* Sr$_{2}$ZnO$_{2}$Cl$_{2}$ (I4/mmm), gap: HSE06, wavelength: 589, thickness: 500: r2SCAN with independent particles and HSE06's gap variation of the optical absorption onset with polarisation 0.53 eV, α(589 nm) 0.00 per μm, ε$_{∞}$ (IPA) 3.41, Abbe number (ν$_{d}$) 42.9
* Na3Al2(PO4)3 (C2/c), gap: G0W0, wavelength: 193, thickness: 500: r2SCAN with independent particles and G0W0's gap variation of the optical absorption onset with polarisation 0.26 eV, α(193 nm) 0.00 per μm, photovoltaic efficiency limit for an absorber thickness of 500 nm 0.0 %, ε$_{∞}$ (IPA) 2.31, Abbe number (ν$_{d}$) 118.6